Simulation summary

r²SCAN gives PtRhAs in #216 a real part of the dielectric function at 633 nm of -1.9 and an imaginary part of the dielectric function at 633 nm of 23.
r²SCAN predicts that Sn2La2Sr in #127 has a real part of the dielectric function at 633 nm of 2.3 and an imaginary part of the dielectric function at 633 nm of 17.
r²SCAN gives Hf6CoPt2 in Amm2 a real part of the dielectric function at 633 nm of -1.6 and an imaginary part of the dielectric function at 633 nm of 19.
r²SCAN gives ZnAuY in #194 a real part of the dielectric function at 633 nm of -7.3 and an imaginary part of the dielectric function at 633 nm of 12.
r²SCAN predicts that SnPd6Ca in #187 has a real part of the dielectric function at 633 nm of -7.7 and an imaginary part of the dielectric function at 633 nm of 18.
r²SCAN gives GaZnRh2 in #225 a real part of the dielectric function at 633 nm of 1.7 and an imaginary part of the dielectric function at 633 nm of 16.
r²SCAN gives Ga4Zn3Ag in #12 a real part of the dielectric function at 633 nm of -37 and an imaginary part of the dielectric function at 633 nm of 33.
r²SCAN predicts that CuCoTi2 in #225 has a real part of the dielectric function at 633 nm of 4.5 and an imaginary part of the dielectric function at 633 nm of 14.
r²SCAN gives Pd3Fe in #139 a real part of the dielectric function at 633 nm of -9.8 and an imaginary part of the dielectric function at 633 nm of 31.
r2SCAN+rVV10 predicts that AgK3Se4 in #71 has a real part of the dielectric function at 633 nm of 1.5 and an imaginary part of the dielectric function at 633 nm of 1.9.
r²SCAN gives Ga3Pd5Sr2 in #72 a real part of the dielectric function at 633 nm of -9.7 and an imaginary part of the dielectric function at 633 nm of 13.
r²SCAN predicts that PdLaBN in #129 has a real part of the dielectric function at 633 nm of -0.99 and an imaginary part of the dielectric function at 633 nm of 4.9.